DFT results

Q: What does r2SCAN+rVV10 give for lillianite Pb3Bi2S6?
A: The cohesive energy is 3.55 eV per atom.